DFT results

Compound; Space group; Method; Calculated band gap [eV]; lab value
UPt4Au; F-43m; r2SCAN meta-GGA; 0.00; band gap = 0 eV (a metal, no gap)